Calculated properties

Within r²SCAN+U, Ca2NbMoO6 [P21/c] (at 600 K) is found to have a lattice thermal conductivity of 3.2 W/(m K), an isotopically pure lattice thermal conductivity of 3.2 W/(m K), a lattice thermal conductivity in 100 nm grains of 2.7 W/(m K), a lattice thermal diffusivity of 1.0 mm²/s, an isochoric heat capacity of 3.17 MJ/(m³ K) and a heat capacity weighted anharmonic linewidth percent of frequency of 4.8.